Calculated properties

At the RPBE level, the hop of a single Mn impurity into an adjacent W vacancy in cubic W (Im-3m, cubic) (2.74 Å jump with fractional vector 0.5, 0.5, 0.5) (remark: not checked against measurements) shows a migration barrier of 0.99 eV. At the DFT (r2SCAN) level, the hop of a host Li atom into an adjacent Li vacancy in cubic LiAl (Fd-3m, cubic) (2.75 Å jump with fractional vector -0.25, 0.25, 0.25) (remark: not checked against measurements) shows a migration barrier of 0.12 eV. At the DFT-PBEsol level, the hop of a single Re impurity into an adjacent Ru vacancy in hexagonal Ru (P6_3/mmc, hexagonal) (2.64 Å jump with fractional vector 0.33, 0.67, 0.5) (remark: not checked against measurements) shows a migration barrier of 2.42 eV. According to DFT (r2SCAN), the hop of a single Cr impurity into an adjacent Cu vacancy in cubic Cu (Fm-3m, cubic) (2.53 Å jump with fractional vector 0, 0.5, 0.5) (remark: not checked against measurements) has a migration barrier of 0.58 eV. At the DFT-PBEsol level, the hop of a host Al atom into an adjacent Al vacancy in tetragonal Al3V (I4/mmm, tetragonal) (2.65 Å jump with fractional vector -0.5, 0.5, 0, from the 4d Al site to an equivalent one, D022 structure) (remark: not checked against measurements) shows a migration barrier of 0.44 eV. At the DFT-PBEsol level, the hop of a host Si atom into an adjacent Si vacancy in cubic CoSi (P2_13, cubic) (2.71 Å jump with fractional vector -0.19, 0.31, 0.5) (remark: not checked against measurements; not relaxed in its magnetic state) shows a migration barrier of 1.03 eV. At the DFT-PBEsol level, the hop of a single Ru impurity into an adjacent Al vacancy in cubic Al (Fm-3m, cubic) (2.83 Å jump with fractional vector 0, 0.5, 0.5) (remark: not checked against measurements) shows a migration barrier of 1.75 eV. At the DFT (r2SCAN) level, the jump of one host Mo atom into a neighboring Mo vacancy in Al8Mo3 (C2/m) (3.68 Å jump with fractional vector 0.09, 0, -0.34, from the 2a Mo site to the 4i Mo site, cell with β = 101°) (remark: not checked against measurements; another atom leaves its site on the way) shows a migration barrier of 7.56 eV and an energy barrier for the reverse jump of 7.85 eV. At the RPBE level, the hop of a host Al atom into an adjacent Al vacancy in monoclinic AuAl (P2_1/m, monoclinic) (2.94 Å jump with fractional vector -0.11, -0.5, 0.36, from the 2e Al site whose nearest neighbor is Au at 2.59 Å to an equivalent one, cell with β = 92°) (remark: not checked against measurements) shows a migration barrier of 0.62 eV. At the DFT (r2SCAN) level, the jump of one host Si atom into a neighboring Si vacancy in YSi (Cmcm) (4.28 Å jump with fractional vector -1, 0, 0) (remark: not checked against measurements; not relaxed in its magnetic state) shows a migration barrier of 4.26 eV. At the DFT (r2SCAN) level, the hop of a host Mo atom into an adjacent Mo vacancy in cubic Mo3Si (Pm-3n, cubic) (2.99 Å jump with fractional vector 0.5, 0.25, -0.25) (remark: not checked against measurements) shows a migration barrier of 3.27 eV. At the DFT (r2SCAN) level, the hop of a host Si atom into an adjacent Si vacancy in tetragonal W5Si3 (I4/mcm, tetragonal) (2.47 Å jump with fractional vector 0, 0, -0.5, from the 4a Si site to an equivalent one) (remark: not checked against measurements) shows a migration barrier of 1.24 eV. At the DFT-PBEsol level, the hop of a host Ta atom into an adjacent Ta vacancy in tetragonal Ta2Si (I4/mcm, tetragonal) (2.85 Å jump with fractional vector 0.33, -0.33, 0) (remark: not checked against measurements) shows a migration barrier of 1.30 eV. At the RPBE level, the hop of a host Ti atom into an adjacent Ti vacancy in orthorhombic TiSi (Pnma, orthorhombic) (3.23 Å jump with fractional vector 0.15, 0.5, 0.5) (remark: not checked against measurements) shows a migration barrier of 3.27 eV. According to DFT (r2SCAN), the hop of a host Ca atom into an adjacent Ca vacancy in orthorhombic CaSi (Cmcm, orthorhombic) (3.9 Å jump with fractional vector 0, 0, -1) (remark: not checked against measurements) has a migration barrier of 1.74 eV. At the DFT-PBEsol level, the hop of a host Si atom into an adjacent Si vacancy in orthorhombic HfSi2 (Cmcm, orthorhombic) (3.41 Å jump with fractional vector -0.5, 0.2, 0, from the 4c Si site whose nearest neighbor is Si at 2.58 Å to the 4c Si site whose nearest neighbor is Si at 2.39 Å) (remark: not checked against measurements) shows a migration barrier of 1.74 eV and an energy barrier for the reverse jump of 1.14 eV.